Calculated properties

We ran rev-vdW-DF2 on GaBNAs in P3m1 (at 1 GPa) and found that its relative change in volume ΔV/V0 is -2.412 %.
When ZnSn2MgO4 in P4/nmm (at 1 GPa) is calculated with PBE+D3(BJ), the relative change in volume ΔV/V0 is -2.467 %.